Calculations on substitutional indium on the silicon site (site 2 of 2) in GeN8Si5 [I-4] (10% In) with mBJ yield a calculated largest energy gap near the Fermi level of 3.660 eV and a calculated highest occupied to lowest unoccupied eigenvalue gap of 0.000 eV. With vdW-DF-cx, we obtain for a (100)-oriented surface of Hf2N3Ti [C2/m] (13.2 Å film) (remark: doubtful) a density of states N(E) averaged over approximately EF ± 0.2 eV of 0.353 states/eV per atom. Calculations on Hf4IrSi8Zr3 [Pm] with r²SCAN yield an average volume per atom of 16.7 Å³ per atom. Calculations on substitutional boron (site 2 of 2) in R8 Ge [R-3] (1 in 32) with r²SCAN yield a lattice parameter a of 9.749 Å, a lattice parameter c of 5.899 Å, a mean dopant–neighbour distance over the 4 closest atoms of 2.162 Å and a relative change in mean atomic volume of -3.054 %.